Computed values

compound	space group	system	functional	remark	highest Γ-point phonon frequency [cm⁻¹]
Ag₂CdTiS₂Te₂	Fmm2	-	DFT (r2SCAN)	without LO-TO splitting	392
ordered PbSe₀.₅Te₀.₅	P4/nmm	(001) biaxial strain, ε = +2.4%	DFT (PBEsol)	without LO-TO splitting	125